{"compound": "a-SiO₂ (4.1 OH/nm²)", "system": "reaction AsH3 → AsH2* + H* (with the H going to the surface's O, opening one of the surface's Si-O bonds), A = 1.45 nm² per cell", "method": "r2SCAN+rVV10", "remark": "one patch of a glass that a learned potential made; the slab has a lower form", "q_Bader of the reacting Si atom at the transition state [e]": 3.24, "q_Bader of the reacting O atom at the transition state [e]": -1.58, "q_Bader of the reacting As atom at the transition state [e]": 0.05, "q_Bader of the reacting H atom at the transition state [e]": 0.52}